Calculated properties

orthorhombic InGaN$_{2}$ (Pmc2$_{1}$) / GGA-PBE / volume per atom 13.7 A^3/atom
cubic FeTi (Pm$\bar{3}$m), V$_{Ti}^{×}$ center, 32-site supercell / r²SCAN / average DOS within approximately ±0.4 eV of the Fermi level 0.365 states/eV per atom
Ca2Y2CAs2 (P-6m2), neutral C vacancy, 28-atom cell, from the pure elements / GGA-PBEsol / E$_{f}$ 0.24 eV
PbSb2O6-type strontium metaantimonate, (11$\bar{2}$0) facet, 8.1-Å-thick slab / GGA-PBE / CBM depth below vacuum 5.16 eV
cubic Sr$_{4}$Se$_{3}$S (Pm$\bar{3}$m) / HSE03 / calculated VBM–CBM gap 2.95 eV
titanium dioxide-II (Pbcn), (010) facet, 5.6-Å-thick slab / SCAN / ionisation energy 7.70 eV; vs experimental value: TiO2 (phase not stated): ionisation energy 7.3 eV
wurtzite zinc selenide, (10$\bar{1}$0) facet, 10.3-Å-thick slab / HSE06@PBE / calculated lowest direct band-gap energy E$_{dir}$ 2.726 eV; vs experimental value: bulk ZnSe (wurtzite, P63mc): band gap 2.8 eV (300 K, direct)
tetragonal silicon carbide (I$\bar{4}$m2), B$_{Si}$ center, doped with 12.5% boron and biaxially strained by +1% in the (001) plane / GGA-PBE / calculated widest DOS gap near the Fermi level E$_{F}$ 0.963 eV / calculated electronic gap between occupied and empty levels 0.000 eV; vs experimental value: undoped SiC (2H, P63mc): band gap 3.3 eV
monoclinic cuprous chromite (C2/m), Mn$_{Cr}$ center, 1-in-8 replacement / GGA-PBEsol / calculated widest DOS gap near the Fermi level E$_{F}$ 0.294 eV / calculated electronic gap between occupied and empty levels 0.134 eV; vs experimental value: undoped CuCrO2 (R-3m): band gap 3.2 eV
cubic MnZn (Pm$\bar{3}$m), (110) facet, 6.2-Å-thick slab / WC (remark: doubtful: it includes the strain energy of another functional's geometry) / E$_{surf}$ 1.90 J/m^2
Zn8Se3STe4 (I-4m2) / GGA-PBEsol / hole effective mass m$_{h}$* harmonically averaged over directions 0.193 m_0 / mixing energy relative to Zn$_{2}$SeTe and Zn$_{2}$STe in the P$\bar{4}$m2 structure 1.690 meV/atom
monoclinic PtNi$_{5}$ (C2/m), (100) facet, 12.2-Å-thick slab / GGA-PBEsol / mean distance to the closest neighbouring atom 2.466 Å / geometric slab thickness excluding atomic radii 10.28 Å / minimum interatomic distance 2.422 Å
Ir4Al3Ga (Im-3m) / PET-OMAD-S (machine-learned potential) / volume per atom 13.4 A^3/atom
rhombohedral GaAlO$_{3}$ (R3c), (11$\bar{2}$0) facet, 4.9-Å-thick slab / PET-OMat-S+D3(BJ) (machine-learned potential) / E$_{surf}$ 1.86 J/m^2
TaWTe4 (P-6m2), Sb substituting for W, 1 in 4 / LDA (remark: doubtful: it includes the strain energy of another functional's geometry) / substitution energy E$_{sub}$ 2.55 eV
cubic europium sulfide (Fm$\bar{3}$m), (001) facet, 5.7-Å-thick slab / GGA-PBE (remark: doubtful: it includes the strain energy of another functional's geometry) / E$_{surf}$ 0.44 J/m^2